First-principles data

rutile-TiO₂(110), adsorbate-free, reaction N2H4 → NHNH2* + H* (dissociative adsorption), lateral cell area of 1.15 nm² by r²SCAN+rVV10 (remark: sensitive to the slab's thickness) → Bader charge of the reacting Ti atom at the transition state 2.34 e, Bader charge of the reacting O atom at the transition state -1.20 e, Bader charge of the reacting N atom at the transition state -0.83 e, Bader charge of the reacting H atom at the transition state 0.58 e